Calculations on Pt-site Pd in Pt3Rh [#221] (8.33% Pd substitution) with DFT-PBEsol yield a density of states within about 0.4 eV of the Fermi level of 1.602 states/eV per atom. With DFT-r2SCAN, we obtain for P-site Ge in rock-salt indium phosphide [#225] (on 1 of 16 sublattice sites) a lattice constant a of 5.510 Å, a mean distance from the doped site to its 6 nearest neighbours of 2.840 Å and a change in volume per atom of 0.953 %. Calculations on PbFe2Ba3O9 [#164] with TM (remark: doubtful: it includes the strain energy of another functional's geometry) yield a formation energy of -1.99 eV/atom. With DFT (LDA), we obtain for Se substituting for S in Pb2SnSTe2 [P-3m1] (1 in 4) a substitution energy of 0.15 eV. With DFT-r2SCAN, we obtain for a neutral missing Ir atom (4-fold site) in In2Ir2Sr [#129] (30 atoms per supercell, pure elements as reference) a formation energy of -0.08 eV. With r²SCAN+rVV10, we obtain for a Ni3Ti5(110) slab [#123] (d_slab = 8.4 Å) a surface energy of 2.19 J/m2. Calculations on an AlZnPd2Sr(100) slab [#119] (d_slab = 4.2 Å) with DFT-r2SCAN yield a density of states within about 0.2 eV of the Fermi level of 0.320 states/eV per atom. Calculations on an Ag2BaGeS4(001) slab [#23] (d_slab = 8.0 Å) with DFT-PBEsol yield a surface energy of 0.32 J/m2. With DFT-PBEsol, we obtain for Sn3GeSi2 [Cm] a theoretical gap between filled and empty levels of 0.000 eV. With DFT-PBEsol, we obtain for Ca-site Na in C14 Laves phase Cd2Ca (on 1 of 12 sublattice sites) a substitution energy of 0.73 eV. Calculations on Sb2STe2 [#2] with vdW-DF yield a theoretical gap between filled and empty levels of 0.186 eV. With PET-OMat-S (machine-learned potential), we obtain for PbSn5Te6 [C2/m] a lowest optical phonon at the zone centre (negative if imaginary) of -31.68 cm⁻¹. Calculations on the (101) surface of Rh5Pd [P4/mmm] (10.4 Å film) with PET-MAD-S 1.6 (machine-learned potential) yield a surface energy of 2.39 J/m2. With DFT-PBEsol, we obtain for a NiPt2Ge4(11-20) slab [#166] (d_slab = 9.8 Å) a density of states within about 0.2 eV of the Fermi level of 0.465 states/eV per atom. Calculations on ScY7Si8 [#12] (widely separated impurity pair) with r²SCAN+D3(BJ)-ATM yield a density of states within about 0.4 eV of the Fermi level of 0.489 states/eV per atom and an interaction energy of the pair (negative for attraction) of -0.004 eV. With DFT-PBEsol, we obtain for ordered InGaS0.5Te2.5 [#8] a theoretical gap between filled and empty levels of 0.000 eV.